Compound  System  Functional  Remark  Result
isolated Na⁰–P⁰ atom pair  lowest-energy state found, ratio of the interatomic potential to the unscreened nuclear repulsion  scalar-relativistic r2SCAN  not checked against measurements  interatomic screening function at 0.8 Å separation 0.0327; interatomic screening function at 0.9 Å separation 0.0231; interatomic screening function at 1 Å separation 0.0169; interatomic screening function at 1.1 Å separation 0.0127; interatomic screening function at 1.2 Å separation 0.00976; interatomic screening function at 1.3 Å separation 0.00764
isolated Be⁰–La⁰ atom pair  lowest-energy state found, ratio of the interatomic potential to the unscreened nuclear repulsion  scalar-relativistic r2SCAN  not checked against measurements; r2SCAN's free La atom has a configuration that isn't the lowest in CCSD(T)  interatomic screening function at 1.3 Å separation 0.00603; interatomic screening function at 1.4 Å separation 0.00426; interatomic screening function at 1.5 Å separation 0.00304; interatomic screening function at 1.6 Å separation 0.00221; interatomic screening function at 1.8 Å separation 0.00105; interatomic screening function at 2 Å separation 0.000225